Calculations on a single Mo adatom on two layers of pseudomorphic Zn on Cu(111) with r2SCAN+rVV10 (remark: the adatom is metastable, as it's lower once it enters or rearranges the surface; functionals disagree on its spin; the added element's arrangement is assumed) yield a distance to the nearest Zn atom (at its lowest site) of 2.42 Å, a height above the clean surface's outermost atom (at its lowest site) of 1.72 Å, a Bader charge (at its lowest site) of 0.23 e and a magnitude of its Hirshfeld spin moment (at its lowest site) of 2.87 μB.
Calculations on an Zn adatom on Zn(0001) with r2SCAN+rVV10 yield a distance to the nearest Zn atom (at the easiest hop's saddle) of 2.71 Å, a height above the clean surface's outermost atom (at the easiest hop's saddle) of 2.47 Å, a Bader charge (at the easiest hop's saddle) of 0.01 e and a magnitude of its Hirshfeld spin moment (at the easiest hop's saddle) of 0.00 μB.